Calculated properties

step from cyclo[C(C(C)(CH3))CHCC(CH2)CHCH]* and O* (initial state) to cyclo[C(C(C)(CH3))CCC(CH2)CHCH]* and OH* (final state) on the Ru(0001) facet / optB88-vdW//rev-vdW-DF2 (remark: the same calculation in rev-vdW-DF2 missed its lab check; the barrier may be too low, as DFT didn't follow the whole path) / ΔE‡ from the separately adsorbed reactants: 1.81 eV
the reaction MoO2Cl2* + AlH2* → AlH2Cl* + MoO2Cl* on Mo(110) / rev-vdW-DF2 (remark: this method missed its lab check; close to its periodic image, so may depend on the cell's size; only an estimate, as no saddle converged) / ΔE‡ from the separately adsorbed reactants: 0.54 eV
the reaction cyclo[C(C)CHCHCHCH]* + O* → cyclo[C(C)CCHCHCH]* + OH* on Rh(111) / RPBE//rev-vdW-DF2 / ΔE‡ from the separately adsorbed reactants: 1.74 eV
reaction hfac* + O* → CF3C(O)CC(CF3)O* + OH* on Ir(111), hfac: hexafluoroacetylacetonate / rev-vdW-DF2 (remark: this method missed its lab check) / ΔE‡ from the separately adsorbed reactants: 1.19 eV